crystal; space group; theory; remark; result
tetragonal AgBaCd2Ge; I4mm, #107; HSE; doubtful: it includes the strain energy of another functional's geometry; enthalpy of formation -0.3 eV/atom
rhombohedral CuLaO3; -; HSEsol; -; calculated VBM–CBM gap 0.0 eV